First-principles data

Task: estimate the GGA-PBEsol result for orthorhombic ordered Al0.5Ga0.5As (Pmn21).
Answer: cell parameter a 4.014 Å, cell length b 6.941 Å, unit-cell edge length c 6.600 Å, D_calc 4.453 g cm⁻³, mean NN distance 2.458 Å and minimum distance from Ga to any other atom 2.463 Å